We ran HISS on missing O atom with N added, near the boundary of amorphous Al₂O₃ on amorphous InGaZnO₄ (in the amorphous InGaZnO₄, 1.6 Å away from interface 2) (remark: one site in one model; includes a wider rearrangement of the stack; not checked against measurements) and found that its energy released on binding a free N atom, with the defect in charge state +1 both before and after is 2.84 eV.
We ran r²SCAN+rVV10 on 1,3-dimethylimidazol-2-ylidene adsorbed on amorphous Si3N4 with 4.3 NH2 and 4.3 NH per nm² (1.16 nm² cell) (remark: one patch of a glass that a learned potential made; the slab has a lower form) and found that its difference in cell dipole moment, after minus before adsorption (positive if its positive end points outward) is 0.20 e Å, its ΔZPE for adsorption is 0.03 eV and its molar entropy of adsorption (harmonic) at 250 °C and 1 bar is -157 J/(mol K).
When the reaction Hf(MeCp)2Me(OMe) → C14H19HfO* + H* (by C-H scission; Hf(MeCp)2Me(OMe) = methoxo(methyl)bis(methylcyclopentadienyl)hafnium) at a full inhibitor layer of butanal (bound by butanal → C4H7O* + ½ H2; 3.8 per nm²) on bare Ru(0001) (1.57 nm² cell) is calculated with r²SCAN+rVV10 (remark: not checked against measurements; the inhibitors move aside, over an unknown barrier), the ETS relative to the separated reactants is 0.80 eV, the transition-state energy relative to the adsorbed state is 1.65 eV and the ΔETS, inhibited minus uninhibited surface, each at its best site is 3.13 eV.
When the bimolecular gas-phase abstraction step H + CrO₂Cl₂ → CrO₂Cl + HCl is calculated with CCSD(T)//ωB97X-D3(BJ) (remark: the same calculation in ωB97M-V missed its lab check on activation energies; its basis overbinds saddles with such heavy atoms, so the barrier is probably too low), the ΔH‡(298 K) relative to separated reactants on the doublet surface is 26.0 kJ/mol.
When a Pca2_1 HfO₂ (100) slab in vacuum (6 cation layers) (polar axis [001], HF-covered surfaces (2 HF/25 Å² each)) is calculated with HSE06 on r²SCAN+rVV10 geometries (remark: not checked against measurements; sensitive to the arrangement of H; the k-mesh can miss a band edge), the χ (bulk CBM, two-surface average) is 2.25 eV.
We ran HSE06 ΔSCF on r²SCAN geometries on a Zn atom (with a share of the trapped electrons; neighbours O at 1.92, 1.97 and 2.01 Å; nearest metal In at 2.70 Å; 4.62 Å from the defect) at interstitial H (charge -1; as a hydroxyl; nearest metals In at 2.5 Å, In at 2.7 Å, Ga at 2.9 Å, In at 3.0 Å and Ga at 3.0 Å) in amorphous InGaZnO₄ with a low mass density of 5.53 g cm⁻³ (remark: not checked against measurements; a learned potential made the glass; it may ionize in a larger cell; metals trap two of the electrons, and in HSE06 such forms are almost never as stable as charge +1; without the cell's charged background, about 0.2 eV higher per unit of positive charge) and found that its Zn 2p core-level binding energy shift relative to the Zn average in the defect-free film is -0.47 eV.
We ran LAK on r²SCAN geometries on an O atom (bonded to 2 In, 1 Ga and 1 Zn; 3.30 Å from the defect) at an O vacancy (charge 0; the missing O was bonded to 2 Ga and 1 Zn; nearest metals Zn at 1.5 Å, Ga at 1.6 Å, Ga at 2.3 Å, Ga at 2.5 Å and Ga at 3.4 Å) in amorphous In-Ga-Zn oxide (In:Ga:Zn = 2:1:1) (remark: such values missed their lab check; a learned potential made the glass) and found that its ¹⁷O C_Q is 2.29 MHz.
When S on As's site at the As core of the Lomer edge dislocation in GaAs (space group F-43m) (Burgers vector 1/2⟨110⟩, line along ⟨110⟩, glide plane (001), core structure: 5/7 ring, one defect per 16.0 Å of line) is calculated with HSE06 on r²SCAN geometries (remark: the same calculation in r2SCAN missed its lab check in Si; includes the potential of a charged line, which depends on the cell; the crystal between the cell's cores is strongly sheared), the Eb to the dislocation (Eb > 0 attractive), EF − E_VBM = 0.28 eV is 0.39 eV and the Eb to the dislocation (Eb > 0 attractive), EF − E_VBM = 0.69 eV is 0.39 eV.
We ran r²SCAN-D4/SMD//B3LYP-D4 with no outer waters on the aqueous conversion of [WO2F3(H2O)]⁻ (distorted octahedral, singlet) to [WO2F3]⁻ (trigonal bipyramidal, singlet) (mass-balanced with liquid-phase water) (remark: not checked against measurements) and found that its ΔG⦵ at 25 °C is 5.3 kJ/mol.
We ran HSE06 on r²SCAN+rVV10 geometries on vacancy-compensated Cd-doped Hf₀.₅Zr₀.₅O₂ in the antipolar Pbca structure, 9.38% Cd on cation sites, 4.69% V_O on O sites (cell and ions relaxed to zero stress, single Zr₁₅Hf₁₄Cd₃O₆₁ SQS cell) (remark: not checked against measurements; the polar phase is strongly distorted; a more distorted form of the stress-free polar phase is lower) and found that its ΔE vs. Pca2_1 is -18.0 meV per formula unit.
We ran RPBE-D3//r²SCAN+rVV10 on trimethylsiloxy-functionalized α-cristobalite SiO₂(101) (2.4 OSiMe3 and 2.4 OH per nm²) with adsorbed SF₆ (molecularly adsorbed at 0.61 per nm²) (remark: not checked against measurements; one of several forms of this termination) and found that its binding energy to the surface (negative if bound) is -0.19 eV.
We ran r²SCAN+rVV10//rev-vdW-DF2 on RuF₅* + SiI₃* → RuF₄* + SiFI₃* on Ru/Si-terminated RuSi(110) (CsCl-type) (remark: this method puts whole depositions too far uphill) and found that its ΔE of reaction with adsorbates at infinite separation is 0.65 eV.